DFT results

When cleavage of chlorine from surface-bound AlHCl$_2$, with AlHCl and Cl both staying adsorbed, on Ni$_2$Al$_3$(10-11) terminated by aluminum is calculated with harmonic transition-state theory on rev-vdW-DF2 (remark: this method missed its lab check on barriers), the log10 of the forward rate constant in s⁻¹ (200 °C) is 8.0, the log10 of the forward rate constant in s⁻¹ (300 °C) is 8.8, the log10 of the forward rate constant in s⁻¹ (400 °C) is 9.3, the log10 of the backward rate constant in s⁻¹ (300 °C, per site at unit coverages) is 7.6 and the log10 of the reaction probability per collision from the gas (300 °C) is 0.0.

When the reaction Ta(N(CH3)2)5(NH)* → Ta(HN(CH3)2)(N(CH3)2)4N* on N-terminated ε-TaN(10-11) is calculated with harmonic transition-state theory on r²SCAN+rVV10//rev-vdW-DF2 (remark: the same calculation in rev-vdW-DF2 missed its lab check on barriers; only an estimate, as no saddle converged), the log10 of the forward rate constant in s⁻¹ (200 °C) is 1.4, the log10 of the forward rate constant in s⁻¹ (300 °C) is 3.7, the log10 of the forward rate constant in s⁻¹ (400 °C) is 5.3 and the log10 of the backward rate constant in s⁻¹ (300 °C) is 2.8.

We ran harmonic transition-state theory on RPBE//rev-vdW-DF2 on the reaction Ru(C6H6)(chd)* → Ru(chd)* + C6H6* on Ru(10-11) (chd: 1,3-cyclohexadiene) (remark: the path may rise further; only an estimate, as no saddle converged; further bonds break past the saddle) and found that its log10 of the forward rate constant in s⁻¹ (200 °C) is 3.0, its log10 of the forward rate constant in s⁻¹ (300 °C) is 4.7, its log10 of the forward rate constant in s⁻¹ (400 °C) is 5.9 and its log10 of the reaction probability per collision from the gas (300 °C) is -12.4.

We ran harmonic transition-state theory on rev-vdW-DF2 on the reaction CHCHCCHCHCHCC* + O* → CHCHCCCHCHCC* + OH* on the Rh(100) surface (remark: this method missed its lab check on barriers) and found that its log10 of the forward rate constant in s⁻¹ (200 °C, per site at unit coverages) is -0.5, its log10 of the forward rate constant in s⁻¹ (300 °C, per site at unit coverages) is 1.9, its log10 of the forward rate constant in s⁻¹ (400 °C, per site at unit coverages) is 3.5 and its log10 of the backward rate constant in s⁻¹ (300 °C, per site at unit coverages) is 2.7.

We ran harmonic transition-state theory on r²SCAN+rVV10//rev-vdW-DF2 on the reaction Ir(CH$_2$CHCH$_2$)* + H* → Ir* + CH$_3$CHCH$_2$* on Ir(100) (remark: the same calculation in rev-vdW-DF2 missed its lab check on barriers; the saddle is only one stage's, and another may be higher; DFT didn't follow the whole path; an earlier saddle may be higher) and found that its log10 of the forward rate constant in s⁻¹ (200 °C, per site at unit coverages) is 0.3, its log10 of the forward rate constant in s⁻¹ (300 °C, per site at unit coverages) is 2.5, its log10 of the forward rate constant in s⁻¹ (400 °C, per site at unit coverages) is 4.0 and its log10 of the backward rate constant in s⁻¹ (300 °C, per site at unit coverages) is 9.0.

We ran harmonic transition-state theory on RPBE//rev-vdW-DF2 on the Ni(PF$_3$)$_3$* → Ni(PF$_3$)$_2$* + PF$_3$* step on the Ni/Si-terminated NiSi(010) slab (bulk axes ordered b < a < c) (remark: the surface itself rearranges; may include a sideways shift of the top layer, which this method favours) and found that its log10 of the forward rate constant in s⁻¹ (200 °C) is 5.1, its log10 of the forward rate constant in s⁻¹ (300 °C) is 6.3 and its log10 of the forward rate constant in s⁻¹ (400 °C) is 7.2.

We ran harmonic transition-state theory on optB88-vdW//rev-vdW-DF2 on the reaction Al(acac)(CH3)* → Al(CH3)* + acac* on Al-terminated NiAl(100) (acac: acetylacetonate) (remark: the same calculation in rev-vdW-DF2 missed its lab check on barriers) and found that its log10 of the forward rate constant in s⁻¹ (200 °C) is 2.5, its log10 of the forward rate constant in s⁻¹ (300 °C) is 4.5, its log10 of the forward rate constant in s⁻¹ (400 °C) is 5.9 and its log10 of the backward rate constant in s⁻¹ (300 °C, per site at unit coverages) is 4.8.

When the surface step Mo(acac)3* → Mo(CH$_3$C(O)CC(CH$_3$)O)(acac)2* + H* on a slab of Mo(110) carrying 6.8 preadsorbed NH per nm² (1.75 nm² cell, acac: acetylacetonate) is calculated with harmonic transition-state theory on rev-vdW-DF2 (remark: this method missed its lab check on clean surfaces' barriers; may be too fast, as any rise to the separated fragments isn't counted), the log10 of the forward rate constant in s⁻¹ (200 °C) is 9.9, the log10 of the forward rate constant in s⁻¹ (300 °C) is 10.6, the log10 of the forward rate constant in s⁻¹ (400 °C) is 11.1 and the log10 of the reaction probability per collision from the gas (300 °C, if the layer doesn't block it) is 0.0.

When the reaction TaI5* + H* → TaI4* + HI* on Al-terminated Al3Ta(110) precovered with 17.2 H per nm² (1.4 nm² cell) is calculated with harmonic transition-state theory on optB88-vdW//rev-vdW-DF2 (remark: the same calculation in rev-vdW-DF2 missed its lab check on clean surfaces' barriers; the surface itself rearranges; it may split as it lands; the barrier may be too high, as the path starts above the reactants' lowest state; the layer rearranges into a higher form than its reference, and a lower one may exist; the search may have missed a lower arrangement of the layer; may include a further rebuilding of the surface; the path's real top is probably higher; only an estimate, as no saddle converged; may be too fast, as any rise to the separated fragments isn't counted), the log10 of the forward rate constant in s⁻¹ (200 °C, per site at unit coverages) is -20.9, the log10 of the forward rate constant in s⁻¹ (300 °C, per site at unit coverages) is -14.9 and the log10 of the forward rate constant in s⁻¹ (400 °C, per site at unit coverages) is -10.7.

We ran harmonic transition-state theory on RPBE//rev-vdW-DF2 on Ti(CH$_3$)Cl$_3$(ads) → Ti(CH$_3$)Cl$_2$(ads) + Cl(ads) on Al-terminated Al$_3$Ti(110), CH$_3$CH(CH$_2$)CH$_3$-precovered at 3.6 nm⁻² (surface cell area 1.4 nm²) (remark: the barrier may be too high, as the path starts above the reactants' lowest state; DFT didn't follow the whole path; may be too fast, as any rise to the separated fragments isn't counted; the reactant is unbound in this method, so this means little) and found that its log10 of the forward rate constant in s⁻¹ (200 °C) is -12.1, its log10 of the forward rate constant in s⁻¹ (300 °C) is -8.0 and its log10 of the forward rate constant in s⁻¹ (400 °C) is -5.1.

When the decomposition of adsorbed SiCl$_2$F to adsorbed SiCl$_2$ and adsorbed F on silicon-terminated HfSi(210) (indexed with b < c < a) is calculated with harmonic transition-state theory on RPBE//rev-vdW-DF2, the log10 of the forward rate constant in s⁻¹ (200 °C) is 7.9, the log10 of the forward rate constant in s⁻¹ (300 °C) is 8.8, the log10 of the forward rate constant in s⁻¹ (400 °C) is 9.4 and the log10 of the backward rate constant in s⁻¹ (300 °C, per site at unit coverages) is 8.3.

We ran harmonic transition-state theory on r²SCAN+rVV10//rev-vdW-DF2 on the reaction MoO2Cl2* → MoOCl2* + O* on Si-terminated tetragonal MoSi2(112) precovered with 4.0 N(CH3)2 per nm² (1.24 nm² cell) (remark: the same calculation in rev-vdW-DF2 missed its lab check on clean surfaces' barriers; the surface itself rearranges; it may split as it lands; may be too fast, as any rise to the separated fragments isn't counted) and found that its log10 of the forward rate constant in s⁻¹ (200 °C) is 10.3, its log10 of the forward rate constant in s⁻¹ (300 °C) is 10.8 and its log10 of the forward rate constant in s⁻¹ (400 °C) is 11.1.